Formula & System & Method & Remark & Result \\
\hline
gaseous SbH2(SiMe3) & name: dihydrido(trimethylsilyl)antimony & G0W0@ωB97X-D3(BJ)//ωB97X-D3(BJ) & not checked against measurements & binding energy of occupied level 8 (counted from the highest, with levels of like energy grouped) 15.4 eV; binding energy of occupied level 9 (counted from the highest, with levels of like energy grouped) 18.0 eV; binding energy of occupied level 10 (counted from the highest, with levels of like energy grouped) 22.2 eV; binding energy of occupied level 11 (counted from the highest, with levels of like energy grouped) 23.1 eV \\
gaseous PBr3 & name: phosphorus tribromide & G0W0@ωB97X-D3(BJ)//ωB97X-D3(BJ) & not checked against measurements & binding energy of occupied level 8 (counted from the highest, with levels of like energy grouped) 24.6 eV; binding energy of occupied level 9 (counted from the highest, with levels of like energy grouped) 26.1 eV \\
gaseous Al(tBu)3 & name: tris(tert-butyl)aluminium & G0W0@ωB97X-D3(BJ)//ωB97X-D3(BJ) & not checked against measurements & binding energy of occupied level 8 (counted from the highest, with levels of like energy grouped) 14.7 eV; binding energy of occupied level 9 (counted from the highest, with levels of like energy grouped) 15.0 eV; binding energy of occupied level 10 (counted from the highest, with levels of like energy grouped) 15.4 eV; binding energy of occupied level 11 (counted from the highest, with levels of like energy grouped) 16.1 eV; binding energy of occupied level 12 (counted from the highest, with levels of like energy grouped) 17.7 eV; binding energy of occupied level 13 (counted from the highest, with levels of like energy grouped) 18.1 eV \\
gaseous [AlI3]2 & name: aluminium triiodide dimer & G0W0@ωB97X-D3(BJ)//ωB97X-D3(BJ) & not checked against measurements & binding energy of occupied level 8 (counted from the highest, with levels of like energy grouped) 11.6 eV; binding energy of occupied level 9 (counted from the highest, with levels of like energy grouped) 12.3 eV; binding energy of occupied level 10 (counted from the highest, with levels of like energy grouped) 12.6 eV; binding energy of occupied level 11 (counted from the highest, with levels of like energy grouped) 14.6 eV; binding energy of occupied level 12 (counted from the highest, with levels of like energy grouped) 21.1 eV; binding energy of occupied level 13 (counted from the highest, with levels of like energy grouped) 22.1 eV \\
gaseous c-C4F8 & name: octafluorocyclobutane & G0W0@ωB97X-D3(BJ)//ωB97X-D3(BJ) & not checked against measurements & binding energy of occupied level 8 (counted from the highest, with levels of like energy grouped) 20.3 eV; binding energy of occupied level 9 (counted from the highest, with levels of like energy grouped) 21.2 eV; binding energy of occupied level 10 (counted from the highest, with levels of like energy grouped) 21.3 eV; binding energy of occupied level 11 (counted from the highest, with levels of like energy grouped) 21.8 eV; binding energy of occupied level 12 (counted from the highest, with levels of like energy grouped) 22.4 eV; binding energy of occupied level 13 (counted from the highest, with levels of like energy grouped) 24.3 eV \\
gaseous GeHI3 & name: triiodogermane & G0W0@ωB97X-D3(BJ)//ωB97X-D3(BJ) & not checked against measurements & binding energy of occupied level 8 (counted from the highest, with levels of like energy grouped) 21.4 eV; binding energy of occupied level 9 (counted from the highest, with levels of like energy grouped) 22.6 eV \\